Task: estimate the PBEsol result for the band of the C-H stretch of CH bonded to two C and Mo (one mode per cell) at the reacting site before the step C5H5* → C5H4* + H* (earlier: Cp is adsorbed alone) on clean (110) surface of molybdenum (1.1 nm² per periodic cell) (remark: such values missed their lab check in r2SCAN+rVV10).
Answer: harmonic vibrational wavenumber ν̃ 3129 cm^-1

Q: What does rev-vdW-DF2 give for the band of the Si-O stretch of OH bonded to Si (mixed with the motion of the slab's own bonds; 4 modes per cell) at the reacting site after the step O-H* + SiMe3(NEt2) → O-SiMe2(NEt2)* + CH4 on amorphous SiO2 surface with 4.1 OH groups per nm² (1.5 nm² per periodic cell) (remark: such values missed their lab check in r2SCAN+rVV10; one small patch, and a learned potential made the glass; the product may have lower forms)?
A: The mean harmonic wavenumber weighted by IR intensity is 942 cm^-1.

Q: What does rev-vdW-DF2 give for the band of the bend of SiH bonded to two Cl and Si (the higher in wavenumber of 2 such; one mode per cell) at the reacting site after the step SiHCl3(g) → SiHCl2* + Cl* (at the two atoms of one dimer (bare Si and bare Si)) on otherwise chlorine-saturated 2×1 silicon (001) surface (2.4 nm² per periodic cell) (remark: the product may have lower forms)?
A: The harmonic vibrational wavenumber ν̃ is 759 cm^-1.

Q: What does RPBE at r²SCAN's lattice give for a Fe–Be defect pair (Fe_Ga–Be_i) in GaN (gallium nitride) (charge +2, Cs symmetry, local vibrational mode: the 3rd highest of 5, in a phonon gap) (remark: its lab check passed, but had no case like this)?
A: The ω_harm is 474 cm^-1.

Task: estimate the r²SCAN+rVV10 result for the band of the wag of CH2 bonded to C and Ru (mixed with the bend of OH bonded to two Al; 2 modes per cell) at the reacting site after the step Ru(dmbd)(CO)3 → Ru(dmbd)(CO)2* + CO (dmbd = 2,3-dimethylbutadiene) on α-Al2O3(0001) (hydroxylated, bridging OH: 15.3 nm⁻²) (1.4 nm² per periodic cell) (remark: such values missed their lab check in r2SCAN+rVV10; the product may have lower forms).
Answer: mean harmonic wavenumber weighted by IR intensity 966 cm^-1 and harmonic frequency with H replaced by D 738 cm^-1

Task: estimate the r²SCAN+rVV10 result for the band of the umbrella of CH3 bonded to N (4 modes per cell) at the reacting site after the step Hf(NEtMe)4 → Hf(NEtMe)3* + NEtMe* on clean p(2×2)-reconstructed Ge(100) surface with asymmetric dimers (1.3 nm² per periodic cell) (remark: the product may have lower forms).
Answer: mean harmonic wavenumber weighted by IR intensity 1422 cm^-1

Q: What does rev-vdW-DF2 give for the band of the bend of OH bonded to two Hf (the higher in wavenumber of 2 such; one mode per cell) at the reacting site before the step O-H* + O-MoO2Cl* → (O)2MoO2* + HCl (earlier: MoO2Cl2 binds at O-H and loses Cl as HCl) on hydroxylated monoclinic HfO2(001), with 7.6 bridging OH per nm² (1.1 nm² cell) (remark: such values missed their lab check in r2SCAN+rVV10)?
A: The harmonic vibrational wavenumber ν̃ is 1213 cm^-1.

Q: What does RPBE at r²SCAN's lattice give for Al on Zr's site next to N on O's site in monoclinic ZrO2 (P21/c) (charge +3, at a 3-fold site of O, C1 symmetry, local vibrational mode: the 2nd highest of 2, an asymmetric O-N-O stretch) (remark: its lab check passed, but had no case like this)?
A: The ω_harm (72-site cell, 1 k-point) is 952 cm^-1.

Task: estimate the rev-vdW-DF2 result for the band of the Si-O stretch of OH bonded to Si (3 modes per cell) at the reacting site after the step O-H* + Hf(NMe2)4 → O-Hf(NMe2)3* + HNMe2 on (0001) surface of β-Si3N4 bearing 6.0 OH and 6.0 NH per square nanometer (1.5 nm² per periodic cell) (remark: such values missed their lab check in r2SCAN+rVV10; the product may have lower forms).
Answer: mean harmonic wavenumber weighted by IR intensity 883 cm^-1

Task: estimate the r²SCAN result for a Be–vacancy defect pair (Be_Ga–V_Ga) in GaAs (gallium arsenide) (charge -1, Cs symmetry, local vibrational mode: the highest of 3) (remark: the ground state's spin is unsure; a nearby empty level may soften the modes too much).
Answer: ω_harm 471 cm^-1 and ω_harm (64-site cell, 1 k-point) 485 cm^-1

Task: estimate the PBEsol result for the band of the rock of CH3 bonded to Si and W (the lower in wavenumber of 2 such; 3 modes per cell) at the reacting site after the step SiMe3(NMe2) → SiMe3* + NMe2* on clean (110) surface of tungsten (1.1 nm² per periodic cell) (remark: such values missed their lab check in r2SCAN+rVV10; the product may have lower forms).
Answer: mean harmonic wavenumber weighted by IR intensity 719 cm^-1

Q: What does r²SCAN+rVV10 give for the band of the antisymmetric C-H stretch of CH3 bonded to Ir (2 modes per cell) at the reacting site after the step GaMe3 → GaMe2* + Me* on clean (111) surface of iridium (1.0 nm² per periodic cell) (remark: such values missed their lab check in r2SCAN+rVV10; the product may have lower forms)?
A: The mean harmonic wavenumber weighted by IR intensity is 3091 cm^-1, the anharmonic frequency (Morse estimate) is 2958 cm^-1 and the harmonic frequency with H replaced by D is 2289 cm^-1.

Q: What does HSE06 at r²SCAN's lattice give for a P–P defect pair (P_In–P_In) in InP (indium phosphide) (charge 0, C1 symmetry, local vibrational mode: the 3rd highest of 15 found about its light atoms) (remark: further local modes may be missing)?
A: The ω_harm (64-site cell, 1 k-point) is 393 cm^-1.

Task: estimate the r²SCAN result for a F–Si defect pair (F_O–Si_Ge) in quartz-type germanium dioxide (charge +1, C1 symmetry, local vibrational mode: the 7th highest of 9, in a phonon gap) (remark: its lab check passed, but had no case like this).
Answer: ω_harm 409 cm^-1 and harmonic wavenumber for ²⁸Si → ³⁰Si isotopic substitution at the Si atom of the defect 407 cm^-1